Computed values

Calculations on TaICl3 (space group Immm, orthorhombic) with HSE06 hybrid DFT yield a calculated least direct gap of 2.15 eV, a calculated band gap with spin-orbit coupling of 2.06 eV and a calculated least direct gap with spin-orbit coupling of 2.07 eV.
Calculations on Rb2ScGaBr6 (space group R-3) with r2SCAN+rVV10 yield an energy above hull of 60 meV/atom, a cohesive energy of 3.48 eV/atom and a density of 3.79 g/cm³.